Computed values

1. pristine NiAl (110) facet, surface Ni atom (bonded to 6 Al and 3 Ni, and to Mo of the adsorbate; 0.3 Å below the adsorbate-free surface's top heavy atom) beside intact adsorbed MoF6, at a coverage of 1.08/nm²: r²SCAN on r²SCAN+rVV10 geometries (remark: partly dissociated, with a bond stretched by over 18%) ground-state QTAIM charge of Ni -1.82 e, QTAIM charge of Ni in the presence of the core hole, including the hole's charge -1.14 e, Ni local magnetic moment (spin part, ground state) 0.14 Bohr magnetons, μ_spin(Ni) with the core hole 0.02 Bohr magnetons
2. aqueous cleavage of the B-O bond of B(OH)2-OSi(OH)3 (a cluster model of borosilicate glass) by HF with acetic acid, associative mechanism, 3 additional explicit waters, preformed etchant complex at 1 mol/L: PBE0-D3(BJ)/SMD//B3LYP-D4 (remark: this method missed its lab check) free energy of the B–O bond-breaking transition state TS4 relative to the isolated reactants at 25 °C 34.8 kJ mol⁻¹, relative Gibbs energy of the post-reaction complex (25 °C, separated reactants as zero) 15.8 kJ mol⁻¹
3. adsorbate-free monoclinic HfO2(-111), reaction MoCl5 → MoCl4* + Cl* (dissociative adsorption), cell cross-section 1.31 nm² parallel to the surface: r²SCAN+rVV10 net Bader charge of the reacting Hf atom at the saddle point 2.69 e, net Bader charge of the reacting O atom at the saddle point -1.03 e, net Bader charge of the reacting Mo atom at the saddle point 2.23 e, net Bader charge of the reacting Cl atom at the saddle point -0.68 e
4. cleavage of the Ti–O bond by HF in water for the Ti(OH)3-OTi(OH)3 cluster model of TiO2, pathway with the entering group first bound to the metal, at 1 M etchant with 3 more explicit waters: r²SCAN-D4/SMD//B3LYP-D4 (remark: this method missed its lab check; includes the metal's uptake of water; the metal may hold too few waters; forms with a further bridge, which can be much lower, were left out) G(reactant complex) − G(separated reactants) at 25 °C 5.3 kJ mol⁻¹, ΔG for forming the first intermediate, with the bond unbroken and a new non-water ligand on the metal, from the separate reactants at 25 °C -32.0 kJ mol⁻¹, Gibbs energy ΔG at 25 °C of transition state 2 (3 hydrogen transfers) referenced to infinitely separated reactants 10.3 kJ mol⁻¹, ΔG of the second intermediate vs. separated reactants (bond intact, new ligand other than H2O on the metal, 25 °C) 4.1 kJ mol⁻¹, relative Gibbs energy of TS3 (Ti-O scission, 25 °C, separated reactants = 0) 10.8 kJ mol⁻¹, relative Gibbs energy of the post-reaction complex (25 °C, separated reactants as zero) 1.0 kJ mol⁻¹
5. tetragonal (P42/nmc) Hf0.5Zr0.5O2 with Ca on 6.25% of the cation sites and compensating vacancies on 3.12% of the O sites, clamped to the polar phase's (111) plane at -2% biaxial strain, in its own lowest orientation, one quasi-random Hf15Zr15Ca2O62 cell: r²SCAN+rVV10 (remark: the tetragonal cell is distorted, and is tetragonal only on average) average dynamical charge of Ca, Born (transverse) 2.54 e, average dynamical charge of Hf, Born (transverse) 5.24 e, average dynamical charge of Zr, Born (transverse) 5.26 e, average dynamical charge of O, Born (transverse) -2.62 e
6. quartz (silicon dioxide) (#154), point defect Os_Si, total magnetic moment 2 μB for q = -2 and 3 μB for q = -3: DD-r²SCAN (remark: a lower electronic state was found; an unsure charge correction; such values missed their lab check) reorganization energy in charge state -2, from the optimized geometry of charge state -3 1.53 eV, SHR in charge state -2, from the geometry of charge state -3 49, effective phonon frequency ħΩ for charge state -2 in the -2/-3 configuration coordinate diagram 26 meV, reorganization energy in charge state -3, from the optimized geometry of charge state -2 1.66 eV, SHR in charge state -3, from the geometry of charge state -2 57, effective phonon frequency ħΩ for charge state -3 in the -2/-3 configuration coordinate diagram 24 meV
7. gaseous PO2Br⁻, doublet, anion of: bromodioxophosphorus: ωB97X-D3(BJ) P–O interatomic distance (central atom to ligand) 1.487 angstrom, P–Br interatomic distance 2.408 angstrom, ∠Br–P–O 107 °, ∠O–P–O 125 °
8. non-crystalline In-Zn oxide of metal composition In:Zn = 1:1, O atom (bonded to 1 In and 3 Zn; 3.39 Å from the defect) at an O vacancy (charge 0; the missing O was bonded to 4 In; nearest metals In at 1.9 Å, In at 2.1 Å, In at 2.2 Å, In at 2.4 Å and Zn at 3.5 Å): LAK on r²SCAN geometries (remark: such values missed their lab check; a learned potential made the glass; it may ionize in a larger cell) nuclear quadrupole coupling constant C_Q of ¹⁷O -0.90 MHz
9. the gas-phase reaction SnMeF3 → SnF3 + Me: a collision-limit estimate on CCSD(T)//PBE0-D3(BJ) (remark: not checked against measurements) upper bound on log10(k∞/s⁻¹) at 200 °C -15.7, upper bound on log10(k∞/s⁻¹) at 300 °C -9.8, upper bound on log10(k∞/s⁻¹) at 400 °C -5.6
10. (10-10)-oriented 180° domain wall in BeO with the wurtzite structure, IDB* boundary on {10-10}, -2% equibiaxial strain ⊥ c: LDA on r²SCAN+rVV10 geometries (remark: not checked against measurements) wall energy 274.2 mJ/m², domain-wall migration barrier per unit area 611.8 mJ/m²
11. Al2O3 (amorphous, 7.2 surface OH per nm²), N atom (in C8H25MoN4; bonded to H, 2 C and Mo; donating an H bond to O) of reacted Mo(NMe2)4 (turned into C8H25MoN4 (with H from the slab, on O)), at a coverage of 0.90/nm²: r²SCAN ΔSCF on r²SCAN+rVV10 geometries (remark: not checked against measurements; one small patch, and a learned potential made the glass; the surface is metastable, as it has a lower form; other products may be lower) core-level N 1s binding-energy shift (relative to N bonded to 2 C and Mo in gaseous Mo(NMe2)4) 1.86 eV, initial-state part of the N 1s shift (relative to N bonded to 2 C and Mo in gaseous Mo(NMe2)4) 2.06 eV, final-state (screening) part of the N 1s shift (relative to N bonded to 2 C and Mo in gaseous Mo(NMe2)4) -0.20 eV
12. dissociation of BH2N(C(CH3)(NCH3))(CH3)* into BHN(C(CH3)(NCH3))(CH3)* and H* on Ru(0001): rev-vdW-DF2 (remark: this method missed its lab check) activation barrier relative to the adsorbed reactant 0.16 eV, apparent activation barrier, referenced to the gas-phase reactant -3.31 eV